At the PBEsol level, Hg substituting for Au in Ba2AuInO4 (P4/mmm) (1 in 4) shows a net μ_spin per cell of 0.926 Bohr magnetons and a highest spin magnetic moment among all atomic sites of 0.129 Bohr magnetons.
According to optB86b-vdW, the (110) face of Rb₃RhH₆ (Fm3̄m) (12.2 Å slab) has an ionization potential (IP) of 3.6 eV.
According to PET-OMAD-S (machine-learned potential), ordered KAlSe₀.₅S₀.₅Te (C2) has a shear modulus (VRH average) of 11.08 GPa, an E_Hill of 28.95 GPa, a Γ-point frequency of the computational cell's topmost phonon branch of 411.9 cm^-1, a ν_VRH of 0.307, a longitudinal sound velocity vl (polycrystalline) of 3.453 km s⁻¹ and a transverse elastic wave velocity in the polycrystal of 1.823 km s⁻¹.
According to rVV10, the neutral Sn vacancy (V_{Sn}) in U₂Ir₂Sn (P4/mbm) (supercell of 30 atoms) (remark: doubtful) has a net μ_spin per cell of 12.7 Bohr magnetons.
At the PBEsol level, an Ag substitutional on Cu (Ag_{Cu}) in RuCu₂Al₆ (P3̄m1) (1 out of 8) shows a DOS within ~0.4 eV of EF of 0.386 states/eV per atom.
According to PBEsol+D3(BJ), a Bi substitutional on Ge (Bi_{Ge}) in SrMg₆Ge₂ (P4/mmm) (1 out of 8) (remark: doubtful: it includes the strain energy of another functional's geometry) has a ΔE_sub of 0.3 eV.
At the SevenNet-l3i5 (machine-learned potential) level, the neutral Y vacancy (V_{Y}) (14-fold site) in Y₃NbRu₄ (P4/mmm) (32-atom simulation cell, with respect to the elemental phases) shows an energy of formation of 3.2 eV.
At the HSE12s level, ZrTiZnGa (I4̄m2) shows a DOS within ~0.4 eV of EF of 0.607 states/eV per atom.